Computed values

Crystal & Space group & System & Functional & Volume [Å³ per atom] \\
\hline
L12 Pd$_{3}$Fe & Pm$\bar{3}$m, #221 & - & revPBE & 15.0 \\
CdZn$_{5}$SeTe$_{5}$ & P3m1, #156 & +2.4% (11$\bar{2}$0) biaxial strain & Stillinger-Weber (force field) & 28.9 \\